Al2ZnSc3 in P4/mmm, -1.5% biaxial strain in the (110) plane | DFT (r2SCAN) | electronic DOS in a window of about ±0.2 eV centered on the Fermi energy 0.501 states/eV per atom | E_strained − E_unstrained 5.451 meV per atom | direction-averaged in-plane stress σip (positive for tension) -3.146 GPa
RuTa in Pnma | DFT (r2SCAN) | λ 1.003 | electron MFP at 300 K 2.295 nm
SnInNi2 in P63/mmc | DFT (PBEsol) | bulk modulus 130 GPa
RuV2Ti in F-43m, at 6 GPa | HISS | calculated bandgap 0.00 eV
zircon-type bismuth vanadium tetraoxide, -1.6% biaxial strain in the (001) plane | DFT (PBEsol) | calculated direct gap Eg,dir 2.382 eV
LiNa2I3Br6 in C2/m | PET-OMat-S (machine-learned potential) | bulk modulus 12 GPa
InB4N5 in Imm2 | DFT (r2SCAN) | hole effective mass (harmonic mean over directions) 1.029 m_0 | polycrystalline shear modulus in the Voigt-Reuss-Hill approximation 216.0 GPa | Young's modulus (Voigt–Reuss–Hill average) 524.5 GPa | VRH Poisson's ratio 0.214 | speed of sound (longitudinal, polycrystalline) 10.75 km s⁻¹
FeMnB2 in Amm2, +3% biaxial strain in the (001) plane | DFT (r2SCAN) | atomic volume 8.7 Å^3/atom
laitakarite (Bi4Se3) in R-3m, -1.5% uniaxial strain along [1-100] | r²SCAN+D3(BJ)-ATM | E_strained − E_unstrained 1.122 meV per atom | longitudinal stress in uniaxial tension (+) or compression (−) -0.721 GPa
Ca4As2BrI in R-3m, +1.5% shear strain between [11-20] and [1-100] | DFT (r2SCAN) | average distance from each atom to its closest neighbor 2.995 Å | shortest bond length from I to its first coordination sphere 3.388 Å | longest I bond length in the first coordination shell 3.413 Å
Al3CuW4 in P3m1 | DFT (PBEsol) | atomic volume 15.1 Å^3/atom
Ge3C in R3m, -2.25% uniaxial strain along [11-20], other dimensions held | DFT (r2SCAN) (remark: doubtful) | ρ(300 K) 59.3 μΩ·cm